Simulation summary

TaBr* on Al3Ta(110) (Al-terminated) with 2.9 I per nm² pre-adsorbed (1.4 nm² cell) was studied in rev-vdW-DF2 (remark: this method missed its lab check on clean surfaces; an adsorbed state may be short-lived), where its formation energy E_f with respect to solid tantalum and gaseous HBr and H2 equals -0.80 eV and its change in adsorbate binding energy from the clean surface (positive = weakened, negative = strengthened) equals -0.56 eV.
A C atom (in C8H24N4Ta; bonded to 3 H and N; one of 8 alike) of the adsorbed product of the step O-H* + Ta(NMe2)5 → O-Ta(NMe2)4* + HNMe2 on amorphous HfO2 with a surface OH density of 6.7 nm⁻² (coverage 0.84 per nm²) was studied in HSE06 ΔSCF on r2SCAN+rVV10 geometries (remark: not checked against measurements; one small patch, and a learned potential made the glass; the product may have lower forms), where its core-level C 1s binding-energy shift relative to C bonded to 3 H and N in gaseous Ta(NMe2)5 equals -0.21 eV.